Computed values

monoclinic Zr4AsSe3S2 [C2/m]
functional: optB86b-vdW
density of states N(E) averaged over approximately EF ± 0.4 eV: 0.407 states/eV per atom

HfZrIr2Sb2 [P-42m]
functional: PET-OMat-S (machine-learned potential)
bulk modulus K: 143 GPa

Al3As2Sb [Pmn21], Sn substituting for Al (next to 4 As), 1 in 12
functional: PET-MAD-S 1.6 (machine-learned potential)
ΔE_sub: 1.3 eV

orthorhombic V5Au [Cmmm], Ag_Au, 1 in 4
functional: LDA
remark: doubtful: it includes the strain energy of another functional's geometry
ΔE_sub: 1.1 eV

(110) tetragonal HfNb2CN2 surface [I4mm], 4.4 Å film
functional: HISS
remark: doubtful
work function φ: 2.5 eV

hexagonal RbAmCO5 [P6_3/mmc]
functional: N12
remark: doubtful
density of states N(E) averaged over approximately EF ± 0.4 eV: 0.439 states/eV per atom
spin polarization near the Fermi level: 100 %

(11-20) trigonal YAgSe2 surface [P-3m1], 4.0 Å film
functional: MACE-MPA-0+D3(BJ) (machine-learned potential)
specific surface energy: 0.7 J m⁻²

YSeO3F [P21/m], (010) surface, 3.5 Å film
functional: r2SCAN+D3(BJ)-ATM
theoretical Eg: 4.2 eV